- θ-aluminium oxide, F–Mg complex (F_O–Mg_Al), charge +1, spin 1/2, on the O site with 3 Al at a mean 1.83 Å and the Al site with 6 O at a mean 1.93 Å, about C1 symmetry, nucleus: O with 2 Al at 1.83 to 1.98 Å and 1 Mg at 2.10 Å, with the most spin: HSE06 hybrid DFT (remark: HSE06, which gave the structure, may spread the hole too far) ¹⁷O hyperfine coupling (Axx + Ayy + Azz)/3 -50.9 MHz, ¹⁷O anisotropic hfi parameter (A∥ − a)/2 -121 MHz, ¹⁷O quadrupolar coupling constant CQ -13.7 MHz, asymmetry parameter η 0.30, Voronoi spin population of the atom 0.801 electrons, local s-channel spin population (PAW-sphere projection) 0.012 electrons
- amorphous gallium-zinc oxide (5:1 Ga:Zn), Ga atom (bonded to 4 O at 1.75 to 1.91 Å), pristine, quenched model 4: r2SCAN meta-GGA (remark: such values missed their lab check; a learned potential made the glass) ⁷¹Ga quadrupole coupling constant (C_Q) -25.9 MHz, electric field gradient asymmetry parameter 0.44
- In-Ga-Zn oxide (amorphous, 10:1:1 metal atomic ratio), In atom (bonded to 5 O; 2.26 Å from the defect) at an O vacancy with one H 3.6 Å away (charge -1; as H on metal; the missing O was bonded to 3 In and 1 Zn; the metals nearest to the vacant site are In at 1.7 Å, In at 2.0 Å, In at 2.3 Å, In at 3.5 Å and In at 3.9 Å): HSE06 on r²SCAN geometries (remark: such values missed their lab check, which had only other elements; a learned potential made the glass; it may ionize in a larger cell; metals trap two of the electrons, and in HSE06 such forms are almost never as stable as charge +1) ¹¹⁵In NQCC (C_Q) 311 MHz
- substitutional Sc at the Ti site 3.1 Å below the Si/Ti-terminated TiSi(210) surface, unit-cell axes b < c < a: rev-vdW-DF2 vertical offset of Sc above the highest atoms of the clean substrate -3.12 Å, Sc displacement from the ideal lattice site 0.03 Å, Sc–Si nearest-neighbour distance 2.62 Å, Sc–Ti nearest-neighbour distance 3.06 Å, net Bader charge of Sc 1.27 e, largest host-lattice atomic displacement u_max 0.09 Å
- bare Ir(111), C atom (in C7H9Ru; bonded to H, 2 C and Ru; one of 4 alike) of the adsorbed product of the step Ru(EtCp)2 → Ru(EtCp)* + EtCp*, coverage 0.98 per nm²: PBEsol ΔSCF on r²SCAN+rVV10 geometries (remark: its lab check passed, but had no case like this; the product may have lower forms) C 1s core-level binding energy relative to EF (calibrated against one experimental peak) 284.47 eV
- aqueous-phase HF attack cleaving the B–O linkage of a B(OH)₂-OSi(OH)₃ cluster representing borosilicate glass, 2 additional explicit water molecules, 1 M etchant, associative mechanism: LC-ωPBE-D3(BJ)/SMD//B3LYP-D4 (remark: this method missed its lab check; the change with temperature is unreliable) base-10 logarithm of the per-bond Eyring rate in s⁻¹ at 80 °C and an etchant concentration of 1 mol L⁻¹ 1.9
- GaAlSb2 in P-4m2, interstitial F, an ordered alloy: HSE06 hybrid DFT (remark: a charge may not be stable; a lower state may be missing; a further charge may be stable; this method missed its lab check) most positive stable charge state 1 e, lowest stable charge state q -1 e
- CH(O)CH₂CH₂CHCHCH₂CH₂CH ring adsorbed on Rh(100): rev-vdW-DF2 nearest surface Rh distance from adsorbate O 2.06 Å, nearest surface Rh distance from adsorbate C 2.14 Å, nearest surface Rh distance from adsorbate H 1.75 Å, O–C bond length in the adsorbate 1.43 Å, maximum C–C bond distance in the adsorbate 1.53 Å, longest C–H bond in the adsorbed species 1.21 Å
- gas-phase dissociative electron attachment e⁻ + Ta(OMe)3 → Ta(OMe)2⁻ + OCH3: CCSD(T)//ωB97X-D3(BJ) (remark: not checked against measurements; a ground state's spin is unsure) thermodynamic threshold (T = 0 K) 4.50 eV
- 1e⁻/1H⁺ reduction of [VOF₅]²⁻ to [VF₅(OH)]²⁻ in water: PBE0-D3(BJ)/SMD//B3LYP-D4 with 12 explicit outer waters (remark: the method's mean absolute error on like measurements is 0.19 V) standard electrode potential relative to the standard hydrogen electrode (SHE) 0.85 V
- Co in P63/mmc, in biaxial tension in (0001), equal strains in the plane, free along its normal: RPBE mean in-plane true stress σ∥ (biaxial ε = 12%) 21.8 GPa, mean in-plane true stress σ∥ (biaxial ε = 14%) 21.3 GPa, mean in-plane true stress σ∥ (biaxial ε = 16%) 20.2 GPa
- clean GaN(101̄0) surface, ordered monolayer of the amine C6H7N (R-NH2 → RNH2*, R = phenyl), molecules packed at 4.06 per nm², 2 to a cell: rev-vdW-DF2 (remark: this kind of calculation missed its lab check; protons moved, so the layer isn't quite the equation's product) film thickness from the topmost atom of the uncoated substrate to the topmost atom of the monolayer, ignoring hydrogen 4.8 Å
- low-density amorphous InGaZnO₄ (5.24 g/cm³), O atom (neighbours Ga at 1.82 Å (which has 4 O), Ga at 1.85 Å (4 O), Zn at 1.94 Å (4 O)), pristine structure from quench run 7, 1 eV line broadening, absolute energy scale set by the measured peak of ZnO: r²SCAN with a full core hole (remark: such values missed their lab check; a learned potential made the glass) leading-edge position of the O K-edge XAS at σ_abs = 0.25 Mb 532.79 eV, spectral centroid Ec of the oxygen K-edge absorption in the range 528 to 548 eV 538.64 eV, E_peak (O K-edge XAS, peak 1 of 2) 535.2 eV, hν at the 2nd of 2 O K-edge absorption maxima 538.3 eV
- amorphous indium-gallium oxide (1:1 In:Ga), O atom (of a hydroxyl; neighbours Ga at 1.99 Å (which has 5 O), In at 2.29 Å (6 O); H at 0.971 Å; 0.97 Å from the defect) at interstitial H (charge -1; as a hydroxyl; nearest metals Ga at 2.4 Å, In at 2.5 Å, In at 2.6 Å, Ga at 3.1 Å and In at 3.2 Å): LAK on r²SCAN geometries (remark: such values missed their lab check; a learned potential made the glass; metals trap two of the electrons, and in HSE06 such forms are almost never as stable as charge +1; includes a lasting rearrangement of the glass) electric quadrupole coupling constant C_Q of the O-17 nucleus -5.99 MHz, electric field gradient asymmetry parameter 0.42
- HCl* dissociation into Cl* and H* on N-precovered, Si-terminated tetragonal WSi₂(112) (7.2 N/nm²), 1.24 nm² surface supercell: r²SCAN+rVV10//rev-vdW-DF2 (remark: the same calculation in rev-vdW-DF2 missed its lab check on clean surfaces' barriers; the saddle has no imaginary mode on a rigid slab; the surface itself rearranges; any barrier to entering the layer is left out) Ea,app (from the gas-phase reactant) -0.15 eV
- pristine Al(111), C atom (bonded to 3 H and C; one of 2 alike) of intact adsorbed iPrOH, adsorption density 0.91 nm⁻²: r²SCAN+rVV10 bond length d(C-H) 1.09 Å, C–C bond length 1.51 Å, vertical position with respect to the top non-H surface atom prior to adsorption 4.3 Å